First-principles data

Formula & Case & Method & Remark & Result \\
\hline
interstitial Ga inside the layer of free-standing monolayer GaTe & - & HSE06 & the same atoms are lower as another defect; not checked against measurements & formation energy in the neutral charge state (μ_Ga from bulk Ga) 2.05 eV; formation energy of the neutral defect under Ga-rich conditions 2.05 eV; formation energy of the neutral defect under Te-rich conditions 2.99 eV \\
an O vacancy near the interface of orthorhombic Hf0.5Zr0.5O2(100) on amorphous SiO2 & 4.5 Å into the orthorhombic Hf0.5Zr0.5O2 from interface 2, at a site bonded to 1 Hf + 2 Zr & TASK & one site in one model; the same calculation in HSE06 missed its lab check & effective U for charge state +1 0.72 eV; effective U for charge state 0 1.03 eV; effective U for charge state -1 0.02 eV \\
TaN(10-11) surface reaction CH3NH2* → CH2NH2* + H* (ε phase, N-terminated slab) & - & RPBE//rev-vdW-DF2 & not checked against measurements & reaction energy with each species adsorbed separately -0.39 eV \\
Yb-doped polar orthorhombic ZrO2 (Pca2₁) with Yb on 6.25% of cation sites and charge-compensating vacancies on 1.56% of O sites & no applied stress, one quasirandom Zr30Yb2O63 supercell, single-domain homogeneous reversal, Pbcm-mediated, O crossing from one side of the cation planes to the other & HSE06 on r2SCAN+rVV10 geometries & 4f levels left out & calculated E_gap (at the transition state) 4.56 eV \\